{"formula": "TaNb3V4Al4 intermetallic", "sg": "Pmm2", "case": "under biaxial strain of +1% in the (001) plane", "xc": "vdW-DF3-opt1", "near-Fermi-level density of states (DOS, window half-width ≈ 0.4 eV) [states/eV per atom]": 0.898, "elastic strain energy [meV/atom]": 2.626, "⟨σ∥⟩ (tension positive) [GPa]": 2.652}
{"formula": "BaSr3Pt4Ni4", "sg": "Pmm2", "xc": "vdW-DF2", "near-Fermi-level density of states (DOS, window half-width ≈ 0.4 eV) [states/eV per atom]": 0.793, "enthalpy of mixing ΔH_mix from the Imma end members SrPtNi and BaPtNi [meV/atom]": 6.813}
{"formula": "A15 BiNb3", "xc": "PBEsol", "near-Fermi-level density of states (DOS, window half-width ≈ 0.4 eV) [states/eV per atom]": 0.677, "isotropic shear modulus μ (Hill approximation) [GPa]": 74.46, "isotropic Young's modulus in the Voigt–Reuss–Hill (VRH) scheme [GPa]": 195.6, "elastic tensor component C11 [GPa]": 311.1, "elastic tensor component C12 [GPa]": 106.8, "elastic tensor component C44 [GPa]": 60.14}
{"formula": "ordered Al0.5Ga0.5", "sg": "Cm", "xc": "PBEsol", "near-Fermi-level density of states (DOS, window half-width ≈ 0.4 eV) [states/eV per atom]": 0.249, "maximum zone-centre phonon frequency ω_max of the modelled cell [cm⁻¹]": 376.8}
{"formula": "Y2ZnIn intermetallic", "sg": "P4/mmm", "xc": "rev-vdW-DF2", "near-Fermi-level density of states (DOS, window half-width ≈ 0.4 eV) [states/eV per atom]": 0.690}
{"formula": "Zr4V3CrGe4", "sg": "C2/m", "case": "at 10 GPa", "xc": "LDA", "near-Fermi-level density of states (DOS, window half-width ≈ 0.4 eV) [states/eV per atom]": 0.509}
{"formula": "RhPt2Zn", "sg": "C2/m", "xc": "PBEsol", "near-Fermi-level density of states (DOS, window half-width ≈ 0.4 eV) [states/eV per atom]": 0.728}
{"formula": "copper aluminum gallium sulfide (Cu4AlGaS6)", "sg": "Cm", "case": "(001) plane strained biaxially by +2.4%, remaining dimensions unchanged", "xc": "HSE06", "near-Fermi-level density of states (DOS, window half-width ≈ 0.4 eV) [states/eV per atom]": 0.400, "elastic strain energy [meV/atom]": 10.92, "⟨σ∥⟩ (tension positive) [GPa]": 3.669}
{"formula": "tungsten indium oxide (WInO4)", "sg": "P21/c", "case": "-2.4% [100] uniaxial strain", "xc": "HSE06", "near-Fermi-level density of states (DOS, window half-width ≈ 0.4 eV) [states/eV per atom]": 0.317, "elastic strain energy [meV/atom]": 3.280, "axial stress under uniaxial loading (tensile positive) [GPa]": -3.613}
{"formula": "palladium platinum silicide (PdPt7Si4)", "sg": "I-42m", "xc": "WC", "near-Fermi-level density of states (DOS, window half-width ≈ 0.4 eV) [states/eV per atom]": 0.290}
{"formula": "ZrAl3 intermetallic", "sg": "R-3m", "xc": "HSEsol", "near-Fermi-level density of states (DOS, window half-width ≈ 0.4 eV) [states/eV per atom]": 0.338}
{"formula": "VRuCo2 intermetallic", "sg": "P4/mmm", "xc": "BLYP", "near-Fermi-level density of states (DOS, window half-width ≈ 0.4 eV) [states/eV per atom]": 1.047}
{"formula": "WGe5C6", "sg": "C222", "case": "on the lattice of WSi5C6", "xc": "LDA", "near-Fermi-level density of states (DOS, window half-width ≈ 0.4 eV) [states/eV per atom]": 0.333}
{"formula": "HfZrPt2Ga4 intermetallic", "sg": "Amm2", "xc": "rev-vdW-DF2", "near-Fermi-level density of states (DOS, window half-width ≈ 0.4 eV) [states/eV per atom]": 0.390}
{"formula": "CuBiIn4 intermetallic", "sg": "P4/mmm", "xc": "r2SCAN", "near-Fermi-level density of states (DOS, window half-width ≈ 0.4 eV) [states/eV per atom]": 0.394, "maximum zone-centre phonon frequency ω_max of the modelled cell [cm⁻¹]": 164.2}
{"formula": "calcium lanthanum cadmium silicide (CaLaCd2Si2)", "sg": "Imm2", "xc": "PBEsol", "near-Fermi-level density of states (DOS, window half-width ≈ 0.4 eV) [states/eV per atom]": 0.482, "maximum zone-centre phonon frequency ω_max of the modelled cell [cm⁻¹]": 308.7}